VTa4N5 (I4/m)
functional: LDA
DOS within ~0.2 eV of EF: 0.491 states/eV per atom
electron spin polarization in an energy window around EF: 27.77 %
largest local spin magnetic moment μ_spin: 1.211 μB

ScLa3Br3 (Pm-3m)
functional: GGA-PBEsol
DOS within ~0.2 eV of EF: 1.093 states/eV per atom

BaSiN2 (P-6m2), keeping the PbSiN2 lattice
functional: GGA-PBEsol
DOS within ~0.2 eV of EF: 0.616 states/eV per atom
mean carrier speed at the Fermi energy: 4.304 10⁵ m/s

Hg2CuAuSi2 (F222), at p = 15 GPa
functional: GGA-PBEsol
DOS within ~0.2 eV of EF: 0.330 states/eV per atom

ZnGa3 (Pm-3m), keeping the Au3Zn lattice
functional: GGA-PBEsol
DOS within ~0.2 eV of EF: 0.304 states/eV per atom
mean carrier speed at the Fermi energy: 15.87 10⁵ m/s

PdTiZr2Si4 (Pm), biaxially strained by -2.4% in the (010) plane
functional: GGA-PBE
DOS within ~0.2 eV of EF: 0.475 states/eV per atom

In2PBi (R3m), keeping the In2PSb lattice
functional: GGA-PBEsol
DOS within ~0.2 eV of EF: 0.139 states/eV per atom

WNbS2Te2, 2D sheet, +1% in-plane biaxial strain
functional: MS2
DOS within ~0.2 eV of EF: 0.599 states/eV per atom

TaNbB2 (R-3m)
functional: GGA-PBE
DOS within ~0.2 eV of EF: 0.200 states/eV per atom
mean carrier speed at the Fermi energy: 5.901 10⁵ m/s

Co3Ti3Ge2Si (P-6), biaxially strained by +1.5% in the (10-10) plane
functional: GGA-PBEsol
DOS within ~0.2 eV of EF: 0.803 states/eV per atom
largest local spin magnetic moment μ_spin: 0.000 μB

ZrS2 (Fm-3m)
functional: PW91
remark: doubtful
DOS within ~0.2 eV of EF: 0.129 states/eV per atom

CuAg2Co (Pmm2)
functional: GGA-PBEsol
DOS within ~0.2 eV of EF: 0.952 states/eV per atom
electron spin polarization in an energy window around EF: -67.93 %
largest local spin magnetic moment μ_spin: 1.624 μB

Ru3Mo2 (R-3m), biaxially strained by -2% in the (10-10) plane
functional: PW91
DOS within ~0.2 eV of EF: 1.221 states/eV per atom

GaCuSeTe (P4/mmm)
functional: r²SCAN
DOS within ~0.2 eV of EF: 0.408 states/eV per atom
mean carrier speed at the Fermi energy: 7.372 10⁵ m/s

Ir2Si (P6_3/mmc), at p = 20 GPa
functional: LDA
DOS within ~0.2 eV of EF: 0.438 states/eV per atom

NbTaP2 (P-6m2), biaxially strained by +2.25% in the (0001) plane
functional: GGA-PBEsol
remark: doubtful
DOS within ~0.2 eV of EF: 0.214 states/eV per atom

hcp Mg, +3% (10-10) biaxial strain, out-of-plane dimension fixed
functional: LDA
DOS within ~0.2 eV of EF: 0.438 states/eV per atom

MnBiO3 (R3m), biaxially strained by -3% in the (11-20) plane
functional: GGA-PBE
DOS within ~0.2 eV of EF: 0.132 states/eV per atom
electron spin polarization in an energy window around EF: 94.33 %
largest local spin magnetic moment μ_spin: 3.654 μB
average in-plane stress (tensile positive): -5.803 GPa
lab value: unstrained MnBiO3 (monoclinic perovskite, C2): ordered moment = 3.2 μB (for Mn, 20 K, neutron powder diffraction)

ZrNbSi2 (Pmmm), at 2.5 GPa
functional: LDA (VWN)
DOS within ~0.2 eV of EF: 0.568 states/eV per atom

face-centered cubic Cu, at p = 9 GPa
functional: LDA
DOS within ~0.2 eV of EF: 0.277 states/eV per atom
mean carrier speed at the Fermi energy: 11.48 10⁵ m/s
relative enthalpy ΔH (vs. HCP): -12.00 meV/atom

mitrofanovite Pt3Te4 (R-3m), biaxially strained by +1.6% in the (0001) plane
functional: LAK
DOS within ~0.2 eV of EF: 0.313 states/eV per atom

HfZrNb3CN4 (Imm2)
functional: GGA-PBE
DOS within ~0.2 eV of EF: 0.416 states/eV per atom

HgS (P63/mmc)
functional: LDA
DOS within ~0.2 eV of EF: 0.178 states/eV per atom
mean carrier speed at the Fermi energy: 4.443 10⁵ m/s
total energy with respect to the P3221 structure: 125.0 meV/atom

AlAu3 (Pm-3m)
functional: GGA-PBE
DOS within ~0.2 eV of EF: 0.330 states/eV per atom
mean carrier speed at the Fermi energy: 10.80 10⁵ m/s
shear modulus (VRH average): 23.57 GPa
E_VRH: 66.90 GPa
elastic constant C11: 154.9 GPa
elastic constant C12: 129.3 GPa

ZrMoN2 (P-3m1)
functional: r²SCAN
DOS within ~0.2 eV of EF: 0.306 states/eV per atom
mean carrier speed at the Fermi energy: 3.659 10⁵ m/s

Ge5Sn (I-4m2)
functional: GGA-PBEsol
DOS within ~0.2 eV of EF: 0.048 states/eV per atom

Ti2CS2 (I4/mmm), +1% biaxial strain in the (001) plane
functional: PBE+D3(BJ)
remark: doubtful
DOS within ~0.2 eV of EF: 0.273 states/eV per atom

TaSc (P4/mmm)
functional: RPBE
DOS within ~0.2 eV of EF: 1.141 states/eV per atom
mean carrier speed at the Fermi energy: 3.493 10⁵ m/s

V2B3 (Cmcm), +4.5% [001]/[010] shear strain
functional: r²SCAN
DOS within ~0.2 eV of EF: 0.376 states/eV per atom
elastic strain energy: 13.61 meV/atom
shearing stress (τ): 11.73 GPa

Nb2TaCN2 (Imm2), biaxially strained by +1.5% in the (001) plane
functional: GGA-PBEsol
DOS within ~0.2 eV of EF: 0.384 states/eV per atom
elastic strain energy: 8.444 meV/atom
average in-plane stress (tensile positive): 8.402 GPa

SnGe3 (P6_3mc)
functional: LDA
DOS within ~0.2 eV of EF: 0.063 states/eV per atom

SnPb (I-4m2)
functional: LDA (VWN)
DOS within ~0.2 eV of EF: 0.587 states/eV per atom
mean carrier speed at the Fermi energy: 11.73 10⁵ m/s